DFT results

The (100) surface of Ga3Si6P3N16 (space group P1) was studied in r²SCAN, where its surface energy equals 2.17 J/m2.

K₅Te(021) (space group Pmmn) was studied in r²SCAN (remark: perhaps lowered by a distortion), where its surface energy equals 0.10 J/m2.

Cs₃LuHf₂Ge₃TeO₁₆(110) (space group Cm) was studied in r²SCAN (remark: may be polar), where its surface energy equals 0.82 J/m2.

ZnGaON(101̄0) (space group P3m1) was studied in r²SCAN (remark: may be polar), where its surface energy equals 1.82 J/m2.

Within r²SCAN+rVV10, Mo₁₆S₃₁(101̄4) (space group R3m) (remark: may be polar) is found to have a surface energy of 0.87 J/m2.

MgCu₂Sn(112̄1) (space group P6₃/mmc) was studied in r²SCAN, where its surface energy equals 0.86 J/m2.

Ni₃GaTe₂(0001) (space group R3m) (non-spin-polarized) was studied in r²SCAN+rVV10, where its surface energy equals 0.21 J/m2.

NaAlTe₂(101) (space group I4̄2d) was studied in r²SCAN+rVV10, where its surface energy equals 0.40 J/m2.

Within r²SCAN+rVV10, CaMgTe₂(101̄1) (space group P3̄m1) (remark: may be polar) is found to have a surface energy of 1.06 J/m2.

Within r²SCAN, AuCu3-type YSn₃(211) (space group Pm3̄m) is found to have a surface energy of 0.53 J/m2.

CaRuIr(001) (space group Imma) was studied in r²SCAN, where its surface energy equals 1.70 J/m2.

The (201) surface of CaAg4Al8Si (space group P4mm) was studied in r²SCAN, where its surface energy equals 1.10 J/m2.

The (011̄) surface of (NO)(PF₆) (space group P1̄) was studied in r²SCAN+rVV10, where its surface energy equals 0.17 J/m2.

Within r²SCAN+rVV10, the (20-21) surface of BeWN2 (space group P63mc) (remark: may be polar) is found to have a surface energy of 2.97 J/m2.

Within r²SCAN, Y₇ScO₁₂(213̄1) (space group R3̄) is found to have a surface energy of 1.37 J/m2.

Within r²SCAN, HfO(112̄0) (space group P6̄2m) is found to have a surface energy of 1.80 J/m2.